Simulation summary

When Sn3PbSeS3 (Imma) is calculated with DFT (r2SCAN), the ΔE_f is -0.47 eV atom⁻¹. When PX-phase PbTiO3 (-2.25% biaxial strain in (110), no Poisson relaxation) is calculated with DFT (r2SCAN), the average electron effective mass is 1.18 m_0. We ran GFN1-xTB (tight binding) on GeSi3 (Pmn21) (+3% biaxial strain in the (010) plane) and found that its lowest zone-center optical phonon frequency (negative if imaginary) is 84.81 cm-1. We ran DFT (PBEsol) on SiGe5N8 (Pm) (+2.4% biaxial strain parallel to (001)) (remark: doubtful) and found that its orientationally averaged effective hole mass (harmonic average) is 1.367 m_0 and its total energy per atom referenced to zero strain is 14.40 meV/atom. When Ruddlesden–Popper Ba3Zr2O7 is calculated with SevenNet-0 (machine-learned potential), the Hill shear modulus is 63.02 GPa, the Young's modulus (Voigt–Reuss–Hill average) is 160.0 GPa, the c11 is 228.3 GPa, the c12 is 60.56 GPa, the c13 is 68.34 GPa and the c33 is 192.5 GPa. We ran DFT (PBE) on AgAuCuSn (P3m1) and found that its density of states N(E) averaged over approximately E_F ± 0.2 eV is 0.342 states/eV per atom. We ran PET-MAD-S 1.6 (machine-learned potential) on Sn3C2Ge (I-4m2) and found that its lowest zone-center optical phonon frequency (negative if imaginary) is 47.24 cm-1. When 2H-WTe2 (P63/mmc) is calculated with hybrid DFT (HSE06), the calculated VBM–CBM gap is 1.19 eV. In the lab, WTe2 (1T', 6-layer polytype) shows a band gap of 0.06 eV (quantum spin Hall monolayer on bilayer graphene/6H-SiC, ARPES).